First-principles data

Task: estimate the DFT (r2SCAN) result for a copper interstitial (Cu_i) in cubic Dy2O3 (dysprosia) (Ia-3) (remark: the spin is unsure; a lower state may be missing; this charge state isn't settled; 4f moments left out).
Answer: local magnetic moment on the Cu atom in charge state +3, within its PAW sphere 0.73 μ_B and local magnetic moment on the Cu atom in charge state +2, within its PAW sphere 0.53 μ_B

Task: estimate the DFT (r2SCAN) result for copper substituting for lithium (CuLi) in LiNbO3-type lithium tantalate (remark: the spin is unsure).
Answer: local magnetic moment on the Cu atom in charge state +2, within its PAW sphere 0.94 μ_B and local magnetic moment on the Cu atom in charge state +1, within its PAW sphere 0.68 μ_B

Q: What does DFT (r2SCAN) give for copper substituting for silicon (CuSi) in 4H-silicon carbide (Wyckoff 2b site, 4-fold coordinated by C, mean neighbour distance 1.89 Å) (remark: the spin is unsure)?
A: The local magnetic moment on the Cu atom in charge state -2, within its PAW sphere is 0.36 μ_B.